compound	symmetry	case	functional	remark	result
Y5HfRh6	Immm	(001) surface	r²SCAN	-	vacuum work function 3.47 eV
Co3ZnGa4	Pmmm	-	r²SCAN	-	formation energy -0.07 eV atom⁻¹
GaSiTe	No. 166	-	HSE	-	computed band-gap energy 1.17 eV
NiErAs(10-14)	No. 194	-	RPBE	-	RPBE molecular adsorption energy of N2 -0.78 eV
CaPd5Ge2	Immm	(110) surface	r²SCAN	-	γ_surf 1.19 J/m²
zinc-blende MgS	-	-	HSE	-	magnetic moment 0.00 μ_B/atom
Cd2HgSe2S	No. 36	-	r²SCAN+rVV10	-	modulus of elasticity in shear 14 GPa; Young's modulus (Y) 38 GPa
Ta2HfN	No. 129	He in an interstitial position	r²SCAN	-	change in total magnetic moment of the cell on adding one He atom 0.00 Bohr magnetons
Pt4CeCa3(001)	No. 6	-	the study of a molecule's splitting in DFT (r²SCAN, on a path from the gas that only a learned potential relaxed)	on the Ca side of (001)	r2SCAN H2S(g) dissociative chemisorption barrier 0.00 eV
PtMgP	No. 62	spin-restricted	r²SCAN	-	density 8.75 g/cm3; atomization energy per atom 4.29 eV atom⁻¹; DOS(E_F) 0.312 per eV per atom
ordered CdSe0.8S0.2	No. 44	-	r²SCAN+rVV10	-	magnetic moment 0.00 μ_B/atom
ScBi3O6	No. 148	-	DD-RSH-CAM with spin-orbit coupling	-	computed band-gap energy 3.82 eV
La3B2N5	No. 14	-	r²SCAN	-	optical dielectric constant calculated with r2SCAN 6.92
Ga3AlO6	P-1	-	r²SCAN	-	modulus of elasticity in shear 88 GPa; Young's modulus (Y) 228 GPa
Os2TaSc(331)	No. 225	-	r²SCAN	-	vacuum work function 4.12 eV
tau-MnAl	P4/mmm	-	r²SCAN, with the LDA for the positron	-	positron bulk lifetime τ_b 125 ps